With PBE+D3(BJ), we obtain for Bi<sub>2</sub>Sb<sub>4</sub>SeTe<sub>8</sub> [Cm] ((100)-plane biaxial strain: +4.5%, cell clamped out of plane) an E<sub>strained</sub> − E<sub>unstrained</sub> of 27.48 meV per atom and an average in-plane normal stress (+ tensile, − compressive) of 2.638 GPa.

With rev-vdW-DF2, we obtain for MoSeTe [P-6m2] ((0001)-plane biaxial strain: -3%, cell clamped out of plane) (remark: without LO-TO splitting) a top zone-centre optical mode of 341 cm-1.